Al4GeO8 (C2/m)
functional: r²SCAN
bulk over shear modulus: 1.76
longitudinal sound speed: 9.22 km/s
transverse sound speed: 5.24 km/s
mean sound speed: 5.82 km/s
Debye temperature: 808 K
minimum lattice thermal conductivity: 2.4 W/(m K)

La12In3Bi (P4/mmm)
functional: r²SCAN
remark: metallic, and in good metals electrons carry most of the heat
bulk over shear modulus: 1.66
longitudinal sound speed: 3.05 km/s
transverse sound speed: 1.77 km/s
mean sound speed: 1.96 km/s
Debye temperature: 182 K
minimum lattice thermal conductivity: 0.36 W/(m K)

Bi2MnTiO6 (R3)
functional: r2SCAN+U
bulk over shear modulus: 3.54
longitudinal sound speed: 4.08 km/s
transverse sound speed: 1.85 km/s
mean sound speed: 2.08 km/s
Debye temperature: 263 K
minimum lattice thermal conductivity: 0.78 W/(m K)

Pd4Al3Ge (R3)
functional: r²SCAN
remark: metallic, and in good metals electrons carry most of the heat
bulk over shear modulus: 2.31
longitudinal sound speed: 5.55 km/s
transverse sound speed: 2.91 km/s
mean sound speed: 3.26 km/s
Debye temperature: 397 K
minimum lattice thermal conductivity: 1.1 W/(m K)

rhombohedral KNbO3 (R3m)
functional: r²SCAN
bulk over shear modulus: 3.02
longitudinal sound speed: 6.25 km/s
transverse sound speed: 2.99 km/s
mean sound speed: 3.37 km/s
Debye temperature: 426 K
minimum lattice thermal conductivity: 1.2 W/(m K)

RhAlSr2O6 (Fm-3m, no. 225)
functional: r²SCAN
bulk over shear modulus: 1.72
longitudinal sound speed: 7.42 km/s
transverse sound speed: 4.24 km/s
mean sound speed: 4.72 km/s
Debye temperature: 625 K
minimum lattice thermal conductivity: 1.8 W/(m K)

V5Si3N (P6_3/mcm, no. 193)
functional: r²SCAN
remark: metallic, and in good metals electrons carry most of the heat
bulk over shear modulus: 1.54
longitudinal sound speed: 8.54 km/s
transverse sound speed: 5.04 km/s
mean sound speed: 5.58 km/s
Debye temperature: 730 K
minimum lattice thermal conductivity: 2.0 W/(m K)

C2H6N4O4PRb (Fdd2)
functional: r2SCAN+rVV10
bulk over shear modulus: 2.05
longitudinal sound speed: 4.59 km/s
transverse sound speed: 2.50 km/s
mean sound speed: 2.78 km/s
Debye temperature: 382 K
minimum lattice thermal conductivity: 1.1 W/(m K)

Y8AsP3S4 (R-3m, no. 166)
functional: r²SCAN
remark: metallic, and in good metals electrons carry most of the heat
bulk over shear modulus: 1.48
longitudinal sound speed: 6.07 km/s
transverse sound speed: 3.62 km/s
mean sound speed: 4.01 km/s
Debye temperature: 424 K
minimum lattice thermal conductivity: 0.93 W/(m K)

V3Fe2ZnO11 (P-1, no. 2)
functional: r2SCAN+U
bulk over shear modulus: 2.62
longitudinal sound speed: 6.17 km/s
transverse sound speed: 3.10 km/s
mean sound speed: 3.48 km/s
Debye temperature: 449 K
minimum lattice thermal conductivity: 1.3 W/(m K)

GaZnCuCo (P4mm, no. 99)
functional: r²SCAN
remark: metallic, and in good metals electrons carry most of the heat
bulk over shear modulus: 2.51
longitudinal sound speed: 5.01 km/s
transverse sound speed: 2.56 km/s
mean sound speed: 2.87 km/s
Debye temperature: 370 K
minimum lattice thermal conductivity: 1.1 W/(m K)

IrRuInBa3O9 (P6_3mc, no. 186)
functional: r²SCAN
bulk over shear modulus: 2.91
longitudinal sound speed: 4.96 km/s
transverse sound speed: 2.41 km/s
mean sound speed: 2.70 km/s
Debye temperature: 333 K
minimum lattice thermal conductivity: 0.93 W/(m K)